DFT results

At the r2SCAN+rVV10 level, C16H12Cl3NO3 [P-1] shows a VB1–VB2 splitting of 0.09 eV.
At the r2SCAN+rVV10 level, Rb2PbHg2Se4 [C2/m] shows a VB1–VB2 splitting of 0.57 eV.